DFT results

Σ67(972)[1̄11] symmetric tilt grain boundary of fcc Al; r2SCAN meta-GGA (remark: not checked against measurements); work of separation relative to the crystal's relaxed free surfaces: 1.60 J m⁻²; energy per unit area to cleave the defect-free crystal along the boundary planes: 2.23 J m⁻²
Σ17 STGB with boundary plane (410) and tilt axis [001] in cubic-diamond C; r2SCAN meta-GGA (remark: not checked against measurements); work of separation relative to the crystal's relaxed free surfaces: 7.34 J m⁻²; energy per unit area to cleave the defect-free crystal along the boundary planes: 11.41 J m⁻²